Calculated properties

When NbIr (Pmma, no. 51) is calculated with MACE-MPA-0 (machine-learned potential), the heat of formation is -0.5 eV atom⁻¹.
When Nb3Mo2Ru (Cmmm, no. 65) is calculated with r2SCAN, the heat of formation is -0.2 eV atom⁻¹.
We ran PBEsol+D3(BJ) on GaAl5SbAs5 (Pmm2, no. 25) (remark: doubtful: it includes the strain energy of another functional's geometry) and found that its heat of formation is -0.3 eV atom⁻¹.
We ran HSE06 on KIF6 (R-3m) (remark: doubtful: it includes the strain energy of another functional's geometry) and found that its heat of formation is -1.9 eV atom⁻¹.